Simulation summary

orthorhombic WOF3 (P2_12_12_1, no. 19) (T = 300 K) was studied in r2SCAN+U, where its phonon thermal conductivity in the a direction inside one 100 nm grain equals 1.5 W/mK, its b-axis κph within one 100 nm crystallite equals 2.4 W/mK and its grain-interior phonon thermal conductivity parallel to c at 100 nm grain size equals 1.8 W/mK.

Within r²SCAN, hexagonal CrMgN2 (P6_3/mmc, no. 194) (T = 600 K) is found to have a lattice thermal conductivity along the a axis of 26 W/mK, a lattice thermal conductivity along the b axis of 26 W/mK and a lattice thermal conductivity along the c axis of 17 W/mK.